Computed values

| crystal | space group | functional | result |
|---|---|---|---|
| Fe₂₁Ge₄BAs₃ | P-3m1 | r2SCAN | shear modulus μ 46 GPa; Young's modulus 125 GPa |
| CdGeN₂ | I-42d | DD-RSH-CAM with spin-orbit coupling | theoretical band gap 2.2 eV |